[PBEsol ΔSCF on r2SCAN+rVV10 geometries] bare Co(0001), surface Co atom (bonded to 9 Co, and to Ga of the adsorbate; level with the adsorbate-free surface's top heavy atom; one of 3 alike) beside the adsorbed product of the step GaMe3 → GaMe2* + Me*, coverage 1.19 per nm² (remark: its lab check passed, but had no case like this; the product may have lower forms; about the mean of a spin-split line): Co 2p3/2 CLS relative to the substrate component = -0.12 eV
[PBEsol ΔSCF on r2SCAN+rVV10 geometries] CoSi2(111) (bare, Si-Co-Si termination), surface Co atom (bonded to 7 Si, and to Al of the adsorbate; 0.6 Å below the adsorbate-free surface's top heavy atom) beside intact adsorbed Al(NMe2)3, adsorbed at an areal density of 0.91/nm² (remark: its lab check passed, but had no case like this): Co 2p3/2 CLS relative to the substrate component = 0.02 eV